Compound  Symmetry  Case  Theory  Remark  Result  experimental value
CaLa$_2$SnN  P4/mmm  -  DFT (r2SCAN)  -  G-modulus 47 GPa; Young's modulus E 114 GPa  -
Cu4MnS4  P-43m  -  DFT (r2SCAN)  -  incompressibility 79 GPa  -
LiBa$_2$GaS$_4$  P2$_1$/m  -  TASK  -  calculated TASK band gap indirectness (E$_{dir}$ − E$_g$) 0.14 eV  -
AgZn$_2$InSe$_4$  I-42m  -  AFQMC on cohesion (with the RPA's size correction)  -  cohesive energy from auxiliary-field quantum Monte Carlo 3.02 eV per atom; correlation fraction of the cohesive energy (E$_{coh}$^corr/E$_{coh}$) 43 %  -
ThCo$_2$Sn$_2$(001)  P4/nmm  -  DFT (r2SCAN)  -  surface energy γ 1.20 J m⁻²  -
Mn$_3$Pt$_7$  Cmmm  -  DFT (r2SCAN)  -  max. atomic moment 4.08 μ_B; saturation magnetisation μ_0M_s 0.00 T; absolute value of the spin polarization at E$_F$ 0.00 %; FM stabilisation energy against the most favourable competing order -60 meV per magnetic atom  -
AgTe$_5$(021)  Cmcm  -  r2SCAN+rVV10  -  surface energy γ 0.38 J m⁻²  -
CrTa2S6  C2/m  -  DFT (r2SCAN)  the magnetic order is undecided  net magnetic moment μ 0.28 Bohr magnetons per atom  -
MgFePt6  P4/mmm  -  DFT (r2SCAN)  -  formation energy from the elements -0.47 eV per atom  -
YSb$_3$S$_6$(100)  P2$_1$/m  -  DFT (r2SCAN)  perhaps lowered by a distortion  surface energy γ 0.14 J m⁻²  -
NbV3O8  P2/m  -  r2SCAN+U  the magnetic order is undecided  max. atomic moment 1.41 μ_B; saturation magnetisation μ_0M_s 0.37 T; FM stabilisation energy against the most favourable competing order 0.0 meV per magnetic atom  -
cubic thoria  -  -  DFT (r2SCAN)  -  G-modulus 94 GPa; Young's modulus E 244 GPa  shear modulus = 94.2 GPa (thorianite, fluorite type), Young's modulus = 241 GPa (ceramic, typical value)
Ta$_4$NiGa(112)  P4/mcc  spin polarization neglected  DFT (r2SCAN)  -  surface energy γ 2.74 J m⁻²  -
Ti$_{10}$OsSb$_5$(110)  I422  -  DFT (r2SCAN)  -  surface energy γ 1.43 J m⁻²  -
Ca$_2$Zn$_7$Al  P-4m2  -  DFT (r2SCAN)  -  calculated density 5.03 g/cm^3; formation energy with respect to competing phases 19 meV atom⁻¹; cohesive energy 2.08 eV per atom; DOS at the Fermi level 0.40 per eV per atom  -
Ni$_7$As(110)  Fm-3m  -  DFT (r2SCAN)  -  surface energy γ 2.04 J m⁻²  -